## trigonal MgCdSTe (space group P3m1)
r2SCAN meta-GGA results
remark: without LO-TO splitting
highest phonon wavenumber at q = 0 (without LO–TO splitting): 348 cm^-1

## delafossite ScCuO2 (space group R-3m), -1.2% uniaxial strain along [0001]
DFT (PBEsol) results
remark: without LO-TO splitting
highest phonon wavenumber at q = 0 (without LO–TO splitting): 708 cm^-1